Simulation summary

At the PBEsol on r2SCAN geometries level, the recoil ejection of H from the surface of Si(111) with a monolayer of H in on-top sites (one per top-layer Si) (kick along the outward normal to the H atom, which has 1 H-Si bond to the surface and is outermost, 1.15 nm² cell at 0 K) (remark: the same calculation in r2SCAN missed its lab check on differences between elements' cohesive energies) shows a frozen-atom removal energy (to take neutral H far away with every atom frozen) of 3.51 eV.